DFT results

With rev-vdW-DF2, we obtain for bismuth disulfide (BiS2) (space group C2/m) (uniaxial strain ε = -0.8% along [001]) an electron effective mass m* of 0.36 m_0.
With r2SCAN+D3(BJ)-ATM, we obtain for YScZr6Cu4 (space group I4mm) a D(E) averaged from about 0.4 eV below to about 0.4 eV above EF of 0.897 states/eV per atom.